Calculated properties

Compound  Space group  Functional  Remark  Upper limit of the phonon spectrum [cm⁻¹]
Ba2IrO4  I41/acd  r²SCAN  may be too low, without LO-TO splitting  668